{"compound": "Ti2VS3", "space_group": "P6_322, no. 182", "method": "HSE", "remark": "doubtful: it includes the strain energy of another functional's geometry", "formation energy from the elements [eV atom⁻¹]": -1.34}
{"compound": "PtCu2Ag3", "space_group": "Cm, no. 8", "method": "r²SCAN", "formation energy from the elements [eV atom⁻¹]": 0.02}
{"compound": "Zn2PAt", "space_group": "I-42d, no. 122", "method": "mBEEF", "remark": "doubtful: it includes the strain energy of another functional's geometry", "formation energy from the elements [eV atom⁻¹]": -0.44}
{"compound": "CsSrBi", "space_group": "P4/nmm, no. 129", "method": "GGA-PBEsol", "formation energy from the elements [eV atom⁻¹]": -0.73}
{"compound": "Ta3MoRu10Co2", "space_group": "I4/mmm, no. 139", "method": "BEEF-vdW", "remark": "doubtful: it includes the strain energy of another functional's geometry", "formation energy from the elements [eV atom⁻¹]": -0.13}
{"compound": "RhPt4Cu7", "space_group": "P-3m1, no. 164", "method": "OFR2", "remark": "doubtful: it includes the strain energy of another functional's geometry", "formation energy from the elements [eV atom⁻¹]": -0.08}
{"compound": "Mg2CdSc6In3", "space_group": "C2/m, no. 12", "method": "r²SCAN", "formation energy from the elements [eV atom⁻¹]": -0.39}
{"compound": "Cs2TeO2F4", "space_group": "C2/m, no. 12", "method": "GGA-PBEsol", "formation energy from the elements [eV atom⁻¹]": -2.11}
{"compound": "TiPdGe", "space_group": "P-6m2, no. 187", "method": "HSE", "remark": "doubtful: it includes the strain energy of another functional's geometry", "formation energy from the elements [eV atom⁻¹]": -0.75}
{"compound": "Sn3Se4", "space_group": "C2/m, no. 12", "method": "TM", "remark": "doubtful: it includes the strain energy of another functional's geometry", "formation energy from the elements [eV atom⁻¹]": -0.41}
{"compound": "Ag2SnSe2Te", "space_group": "Cmc2_1, no. 36", "method": "DFT-LDA", "remark": "doubtful: it includes the strain energy of another functional's geometry", "formation energy from the elements [eV atom⁻¹]": -0.05}
{"compound": "Ba2Sr4N3H3", "space_group": "C2/m", "method": "HSE", "formation energy from the elements [eV atom⁻¹]": -0.55}